First-principles data

With PET-OMat-S (machine-learned potential), we obtain for VTaC2 (space group P4/mmm) a shear modulus (Hill average) of 190.3 GPa, a Young's modulus (Hill average) of 471.1 GPa, an elastic constant C11 of 551.3 GPa, an elastic constant C12 of 208.9 GPa, an elastic constant C13 of 136.1 GPa and an elastic constant C33 of 630.3 GPa.